DFT results

According to r2SCAN+rVV10, MoO2Cl2 adsorbed on a full inhibitor layer of hexanethiol (bound by HexSH → C6H13S* + ½ H2; 5.9 per nm²) on bare Mo(110) slab (lateral cell area: 1.54 nm²) (remark: it binds more strongly between the inhibitors) has a shortest distance from the molecule's Mo to an inhibitor's H of 3.08 Å, a height of the precursor's Mo above the undisturbed layer's top heavy atom of 3.0 Å and a net Bader charge of the adsorbed molecule of -0.36 e.
According to ωB97M-V//r2SCAN+rVV10, the reaction Si2H6 → SiH2(SiH3)* + H* on amorphous HfO2 surface bearing 6.7 OH groups per nm² (lateral cell area: 1.19 nm²) (remark: not checked against measurements; one patch of a glass that a learned potential made; other bonds change too) has a reaction energy (from the separated reactants to the adsorbed products, with the surface annealed) of -0.13 eV.
At the transition-state theory on optB88-vdW//r2SCAN+rVV10 level, the reaction [C6H13BO2]* + Ru(tmm)(CO)3 → [C6H13BO2]Ru(tmm)(CO)2* + CO (Ru(tmm)(CO)3 = tricarbonyl(trimethylenemethane)ruthenium) at a full inhibitor layer of pinacolborane (bound by HBpin → HBpin*; 2.2 per nm²) on pristine TiN(100) (A = 1.78 nm², P = 10 Pa) (remark: not checked against measurements; a structure isn't fully relaxed; from a constrained structure, not a true saddle; other bonds change too; the final products' energy is unknown; with estimated vibrations) shows a log10 of the net rate per site in s⁻¹, ignoring competing reactions (150 °C) of -41.9, a log10 of the net rate per site in s⁻¹, ignoring competing reactions (250 °C) of -34.3 and a log10 of the net rate per site in s⁻¹, ignoring competing reactions (350 °C) of -29.2.
According to HSE06-D3(BJ)//r2SCAN+rVV10, the reaction Ru(tmm)(CO)3 → Ru(tmm)(CO)2* + CO (Ru(tmm)(CO)3 = tricarbonyl(trimethylenemethane)ruthenium) at a full inhibitor layer of (dimethylamino)trimethylsilane (bound by SiMe3(NMe2) + H* → SiC3H9* + C2H7N; 2.5 per nm²) on hydroxylated α-cristobalite SiO2(101) (4.9 single silanols/nm²) (lateral cell area: 1.63 nm²) (remark: not checked against measurements) has a transition-state energy (relative to the separated reactants) of 2.19 eV, an activation barrier (from the adsorbed state) of 2.70 eV, a shift of the transition-state energy by the inhibitor (inhibited less uninhibited surface, each at its best site) of 1.11 eV, a reaction energy (from the separated reactants to the adsorbed products) of 1.72 eV and a reaction energy (from the separated reactants to the separated products) of 1.78 eV.
According to optB88-vdW//r2SCAN+rVV10, the reaction Ru(tmm)(CO)3 → Ru(tmm)(CO)2* + CO (Ru(tmm)(CO)3 = tricarbonyl(trimethylenemethane)ruthenium) at a full inhibitor layer of pinacolborane (bound by HBpin + H* → BC6H12O2* + H2; 1.7 per nm²) on NH2/NH-terminated amorphous Si3N4 (4.3 NH2/nm², 4.3 NH/nm²) (lateral cell area: 1.16 nm²) (remark: not checked against measurements; from a constrained structure, not a true saddle; its edge-sharing tetrahedra may be unusually reactive; one patch of a glass that a learned potential made; the constraint may raise the top; the slab has a lower form) has a transition-state energy (relative to the separated reactants) of 2.27 eV, an activation barrier (from the adsorbed state) of 3.03 eV and a shift of the transition-state energy by the inhibitor (inhibited less uninhibited surface, each at its best site) of 1.57 eV.
At the transition-state theory on rev-vdW-DF2//r2SCAN+rVV10 level, the reaction [C2H6N]* + Ru(tmm)(CO)3 → [C2H6N]Ru(tmm)(CO)2* + CO (Ru(tmm)(CO)3 = tricarbonyl(trimethylenemethane)ruthenium) at a full inhibitor layer of bis(dimethylamino)dimethylsilane (bound by SiMe2(NMe2)2 → SiC4H12N* + C2H6N*; 1.3 per nm²) on bare C54-TiSi2(001) (1.57 nm² cell, gas at 10 Pa) (remark: not checked against measurements; a higher saddle may lie on the way; from a constrained structure, not a true saddle; the constraint may raise the top; the slab has a lower form; the true top may be higher; with estimated vibrations) shows a Arrhenius activation energy of the reaction from the adsorbed state (250 °C) of 3.97 eV and a log10 of the rate constant of the reaction from the adsorbed state in s⁻¹ (250 °C) of -25.1.
According to transition-state theory on HSE06-D3(BJ)//r2SCAN+rVV10, the reaction C3H9OSi* + H2O → C3H10OSi + OH* at a full inhibitor layer of (dimethylamino)trimethylsilane (bound by SiMe3(NMe2) + H* → SiC3H9* + C2H7N; 2.8 per nm²) on (0001) surface of wurtzite CoO bearing 5.7 bridging OH groups per square nanometre, representing cobalt native oxide (A = 1.40 nm², P = 10 Pa) (remark: r2SCAN+rVV10 missed its lab check on layers' densities and losses; a higher saddle may lie on the way; includes a rearrangement of the surface; the saddle may be that of another motion; the top comes before the co-reactant splits) has a log10 of the net rate per site in s⁻¹, ignoring competing reactions (150 °C) of -4.7, a log10 of the net rate per site in s⁻¹, ignoring competing reactions (250 °C) of -3.3, a log10 of the net rate per site in s⁻¹, ignoring competing reactions (350 °C) of -2.7 and a log10 of the net rate per site in s⁻¹, ignoring competing reactions (450 °C) of -2.3.
According to r2SCAN+rVV10, the reaction O-H* + MoO2(acac)2 → O-MoO2(acac)* + Hacac (MoO2(acac)2 = bis(acetylacetonato)dioxomolybdenum) on hydroxylated monoclinic ZrO2(-111), with 4.5 bridging OH per nm² (1.33 nm² cell) has a length of the new Mo-O bond in the product of 1.79 Å.
According to transition-state theory on optB88-vdW//r2SCAN+rVV10, HfCl4 adsorbed on a full inhibitor layer of octylphosphonic acid (bound by OctPO3H2 → PC8H18O3* + ½ H2; 5.7 per nm²), less one molecule per cell, on bare Ru(0001) (1.57 nm² cell, gas at 10 Pa) (remark: not checked against measurements; the adsorbed precursor has a lower state, perhaps behind a barrier; the reference layer relaxed to a lower form; with estimated vibrations) has a log10 of the equilibrium fractional coverage by the intact molecule, ignoring reactions (250 °C) of -5.3.
According to optB88-vdW//r2SCAN+rVV10, the reaction SiH2(NEt2)2 → C8H21N2Si* + H* (by C-H scission; SiH2(NEt2)2 = bis(diethylamino)silane) at a full inhibitor layer of aniline (bound by aniline → C6H6N* + ½ H2; 5.4 per nm²), less one molecule per cell, on bare Cu(111) slab (lateral cell area: 1.48 nm²) (remark: not checked against measurements) has a transition-state energy (relative to the separated reactants) of 1.66 eV, an activation barrier (from the adsorbed state) of 2.46 eV, a shift of the transition-state energy by the inhibitor (inhibited less uninhibited surface, each at its best site) of 1.82 eV and a reaction energy (from the separated reactants to the adsorbed products) of 1.23 eV.
According to transition-state theory on optB88-vdW//r2SCAN+rVV10, tetrakis(dimethylamido)hafnium adsorbed on a full inhibitor layer of ethanol (bound by EtOH → C2H5O* + ½ H2; 7.8 per nm²) on distorted cubic TaN(100), bare (A = 1.54 nm², P = 10 Pa) (remark: not checked against measurements; its electronic state is in doubt; the ideal slab's distortion is peculiar to this cell; with estimated vibrations) has a log10 of the equilibrium fractional coverage by the intact molecule, ignoring reactions (250 °C) of -8.6.
According to r2SCAN+rVV10, the reaction [C4H9S]* + MoCl5 → Cl* + [C4H9S]MoCl4 at a full inhibitor layer of butanethiol (bound by BuSH + OH* → C4H9S* + H2O; 5.8 per nm²) on (0001)-oriented hexagonal La2O3 with a hydroxyl-terminated surface carrying 10.0 OH sites per nm² (lateral cell area: 1.20 nm²) (remark: not checked against measurements; a higher saddle may lie on the way; an unconfirmed saddle; the slab has a lower form; the surface has many forms, and lower ones may exist) has a transition-state energy (relative to the separated reactants) of 2.25 eV and an activation barrier (from the adsorbed state) of 2.78 eV.
At the HSE06-D3(BJ)//r2SCAN+rVV10 level, the reaction O-[C4H12NSi]* + Hf(NMe2)4 → O-Hf(NMe2)3* + [C4H12NSi]NMe2 (Hf(NMe2)4 = tetrakis(dimethylamido)hafnium) at a full inhibitor layer of bis(dimethylamino)dimethylsilane (bound by SiMe2(NMe2)2 + H* → SiC4H12N* + C2H7N; 2.0 per nm²), less one molecule per cell, on amorphous MoO3 slab with a surface OH density of 4.1 per nm², modeling the native oxide on molybdenum (lateral cell area: 1.46 nm²) (remark: not checked against measurements; its electronic state is in doubt; may be too low, as electrons probably enter the slab's coarsely sampled conduction band; one patch of a glass that a learned potential made) shows a reaction energy (from the separated reactants to the adsorbed products) of -1.09 eV.
At the r2SCAN+rVV10 level, the reaction [C4H9O3P]H* + Ru(EtCp)2 → [C4H9O3P]Ru(EtCp)* + EtCpH (Ru(EtCp)2 = bis(ethylcyclopentadienyl)ruthenium) at a full inhibitor layer of butylphosphonic acid (bound by BuPO3H2 → PC4H10O3* + ½ H2; 5.4 per nm²) on bare Co(0001) slab (lateral cell area: 1.47 nm²) (remark: not checked against measurements; from a constrained structure, not a true saddle) shows a transition-state energy (relative to the separated reactants) of 7.19 eV and an activation barrier (from the adsorbed state) of 7.68 eV.
At the transition-state theory on optB88-vdW//r2SCAN+rVV10 level, the reaction Ru(chd)(CO)3 → C9H7O3Ru* + H* (by C-H scission; Ru(chd)(CO)3 = tricarbonyl(1,3-cyclohexadiene)ruthenium) on disordered RuO2 layer on Ru(0001), with 3.8 OH per nm² (a model of ruthenium's native oxide) (1.57 nm² cell, gas at 10 Pa) (remark: r2SCAN+rVV10 missed its lab check on sticking probabilities; a by-product's leaving isn't counted; a lower, reacted state exists; its electronic state is in doubt; one patch of a glass that a learned potential made; the product can fall back, so it assumes a further step that takes 1 s; with estimated vibrations) shows a log10 of the net rate per site in s⁻¹, ignoring competing reactions (150 °C) of -3.1, a log10 of the net rate per site in s⁻¹, ignoring competing reactions (250 °C) of -3.0, a log10 of the net rate per site in s⁻¹, ignoring competing reactions (350 °C) of -4.6 and a log10 of the net rate per site in s⁻¹, ignoring competing reactions (450 °C) of -6.1.
At the r2SCAN+rVV10 level, tetrakis(dimethylamido)hafnium adsorbed on a full inhibitor layer of 1-octanethiol (bound by OctSH → C8H17S* + ½ H2; 6.1 per nm²), less one molecule per cell, on bare W(110) (1.48 nm² cell) (remark: not checked against measurements) shows a molecular adsorption energy (negative if bound) of -0.57 eV.
At the transition-state theory on r2SCAN+rVV10 level, the reaction Ru(chd)(CO)2* + H2 → RuH(CO)2(chd·H)* (and then RuC8H10O2 leaves to the gas) on product state of Ru(chd)(CO)3 → Ru(chd)(CO)2* + CO on amorphous Ta2O5 with 4.7 OH per nm² (A = 1.27 nm², P = 10 Pa) (remark: not checked against measurements; a higher saddle may lie on the way; a lower path may exist; an upper limit; one patch of a glass that a learned potential made; the precursor's own reaction is doubtful; the saddle may be that of another motion; the slab has a lower form) shows a log10 of the net rate per site in s⁻¹, ignoring competing reactions (150 °C) of -5.5, a log10 of the net rate per site in s⁻¹, ignoring competing reactions (250 °C) of -3.8, a log10 of the net rate per site in s⁻¹, ignoring competing reactions (350 °C) of -2.5 and a log10 of the net rate per site in s⁻¹, ignoring competing reactions (450 °C) of -1.6.
According to transition-state theory on optB88-vdW//r2SCAN+rVV10, the reaction O-H* + HfCl4 → O-HfCl3* + HCl at a full inhibitor layer of (dimethylamino)trimethylsilane (bound by SiMe3(NMe2) + H* → SiC3H9* + C2H7N; 2.8 per nm²), less one molecule per cell, on hydroxylated wurtzite ZnO(0001) (5.6 bridging OH/nm²) (A = 1.44 nm², P = 10 Pa) (remark: not checked against measurements; from a constrained structure, not a true saddle; the polar slab has an unscreened field; the products lie above the transition state; with estimated vibrations) has a Arrhenius activation energy of the reaction from the adsorbed state (250 °C) of 0.84 eV, a log10 of the rate constant of the reaction from the adsorbed state in s⁻¹ (250 °C) of 5.0 and a log10 of the reaction probability per collision (250 °C) of 0.0.
At the rev-vdW-DF2//r2SCAN+rVV10 level, the reaction MoCl5 → MoCl4* + Cl* at a full inhibitor layer of butanal (bound by butanal → C4H7O* + ½ H2; 5.4 per nm²) on bare Pt(111) slab (lateral cell area: 1.67 nm²) (remark: not checked against measurements; a product has no bond to the surface, and might desorb; the inhibitors move aside, over an unknown barrier; the reference layer relaxed to a lower form) shows a reaction energy (from the separated reactants to the adsorbed products) of -0.01 eV.
According to transition-state theory on optB88-vdW//r2SCAN+rVV10, bis(ethylbenzene)molybdenum adsorbed on 4H-SiC(0001) slab with every top-layer silicon atom terminated by one OH group (lateral cell area: 0.98 nm²) (remark: not checked against measurements; an electron probably moves on adsorption; on the hexagonally stacked one of this polytype's two terraces) has a Arrhenius activation energy of molecular desorption (250 °C) of 1.04 eV, a log10 of the rate constant of molecular desorption in s⁻¹ (150 °C) of 5.7, a log10 of the rate constant of molecular desorption in s⁻¹ (250 °C) of 8.1, a log10 of the rate constant of molecular desorption in s⁻¹ (350 °C) of 9.7 and a log10 of the rate constant of molecular desorption in s⁻¹ (450 °C) of 10.8.
At the r2SCAN+rVV10 level, the reaction Hf(NEtMe)4 → C12H31HfN4* + H* (by C-H scission; Hf(NEtMe)4 = tetrakis(ethylmethylamido)hafnium) on pristine NiAl(110) (lateral cell area: 0.92 nm²) (remark: crowded by its periodic images) shows a Bader charge of the reacting Ni atom at the transition state of -1.62 e, a Bader charge of the reacting Al atom at the transition state of 1.68 e, a Bader charge of the reacting C atom at the transition state of 0.60 e and a Bader charge of the reacting H atom at the transition state of -0.20 e.
According to transition-state theory on r2SCAN+rVV10, the reaction Si(nPr)(OMe)3 → Si(nPr)(OMe)2* + OMe* (with one of the surface's OH pulled off it and onto the Si in the product's settled form, so that the unit has no bond to the surface; Si(nPr)(OMe)3 = trimethoxy(propyl)silane) on Cu2O(100) with 5.6 bridging OH per nm² (a model of copper's native oxide) (1.43 nm² cell, gas at 10 Pa) (remark: this method missed its lab check on sticking probabilities; a lower path may exist; with estimated vibrations) has a log10 of the prefactor of the reaction from the adsorbed state in s⁻¹ (250 °C) of 10.7 and a log10 of the rate constant of the reaction from the adsorbed state in s⁻¹ (250 °C) of 0.8.
At the transition-state theory on optB88-vdW//r2SCAN+rVV10 level, tricarbonyl(trimethylenemethane)ruthenium adsorbed on a full inhibitor layer of butanethiol (bound by BuSH + NH2* → C4H9S* + NH3; 3.4 per nm²), less one molecule per cell, on NH2- and H-passivated Si(100)-(2×1) with one of each on every dimer and the NH2 groups lined up on a single side of the row (lateral cell area: 1.18 nm²) (remark: not checked against measurements; with estimated vibrations) shows a Arrhenius activation energy of molecular desorption (250 °C) of 0.70 eV, a log10 of the rate constant of molecular desorption in s⁻¹ (150 °C) of 9.1, a log10 of the rate constant of molecular desorption in s⁻¹ (250 °C) of 10.8 and a log10 of the rate constant of molecular desorption in s⁻¹ (350 °C) of 11.8.
At the r2SCAN+rVV10 level, the reaction Hf(NMe2)4 → Hf(NMe2)3* + NMe2* (Hf(NMe2)4 = tetrakis(dimethylamido)hafnium) on bare Ir(111) slab (lateral cell area: 1.02 nm²) (remark: crowded by its periodic images; the saddle may be that of another motion) shows a Hf-N distance at the transition state (a bond that the reaction breaks) of 3.55 Å and a lower bound on the transition state's imaginary frequency of 215 cm-1.